α-cristobalite SiO2(101) with 4.9 single silanols per nm², O atom (in C9H17N2O3Zr; bonded to C and O; accepting an H bond from O) of the adsorbed product of the step O-Zr(C5H5)(NMe2)2* + O3 → O-Zr(C5H5)(NMe2)(NMeCH2-OOOH)* (earlier: ZrCp(NMe2)3 binds at O-H and loses NMe2 as HNMe2), coverage 0.61 per nm²
functional: PBEsol ΔSCF on r²SCAN+rVV10 geometries
remark: its lab check passed, but had no case like this; the product may have lower forms; less sure, as electrons probably drifted into a level that the hole pulls down
BE(O 1s) relative to E_vac of the surface prior to adsorption (single-line experimental calibration): 538.96 eV
O 1s BE shift from the substrate signal: 1.02 eV